First-principles data

Within r2SCAN+rVV10, orthorhombic Al<sub>5</sub>Sb<sub>3</sub>Te<sub>3</sub> (Pmm2, No. 25) is found to have a density of 4.36 g/cm³, an energy above competing phases of 7 meV/atom and a cohesive energy of 3.51 eV/atom.

Within r2SCAN, monoclinic Sn<sub>5</sub>TeS<sub>4</sub> (Cc, No. 9) is found to have a density of 5.07 g/cm³, an energy above competing phases of 27 meV/atom and a cohesive energy of 3.45 eV/atom.

Within r2SCAN+rVV10, tetragonal SnCa<sub>4</sub>O<sub>5</sub> (I4, No. 79) is found to have a density of 4.21 g/cm³, an energy above competing phases of 121 meV/atom and a cohesive energy of 5.49 eV/atom.

Within r2SCAN, trigonal W<sub>7</sub>Ti<sub>2</sub>La<sub>4</sub>O<sub>27</sub> (P321, No. 150) is found to have a density of 7.49 g/cm³, an energy above competing phases of 42 meV/atom, a cohesive energy of 6.76 eV/atom and a states at Fermi level of 0.23 per eV per atom.